| compound | symmetry | method | result |
|---|---|---|---|
| strontium orthoborate (Sr₃(BO₃)₂) | R3̄c, No. 167 | r2SCAN+rVV10 with independent particles and HSE06's gap | electronic permittivity by independent particles 2.89; Abbe number 65.3; spread of the onset of absorption between polarisations 0.37 eV; absorption coefficient at 589 nm 0.00 per μm |
| HgBa₂As₂ | Ibam, No. 72 | r2SCAN+rVV10 with independent particles and HSE06's gap | absorption coefficient at 1310 nm 0.00 per μm |
| NaLi5Sn2 | R3m | DFT (PBEsol) | theoretical band gap 0.0 eV |
| Cu₃K₂S₃ | P6̄2m, No. 189 | r2SCAN+rVV10 | density 3.24 g/cm³; energy above competing phases 75 meV/atom; cohesive energy 3.64 eV/atom; states at Fermi level 0.22 per eV per atom |
| FeMnN₂ | P4/mmm, No. 123 | DFT (r2SCAN) | volume 9 Å³/atom |
| Sn₂CuNi | P6₃/mmc, No. 194 | phonons alone in r2SCAN, at 300 K | mean free path of electrons at 300 K in r2SCAN 17.7 nm |
| Mo₂BaN₄ | P6₃22, No. 182 | DFT (r2SCAN) | volume 18 Å³/atom |
| GaSr₂Ge | Amm2, No. 38 | DFT (r2SCAN) | volume 30 Å³/atom |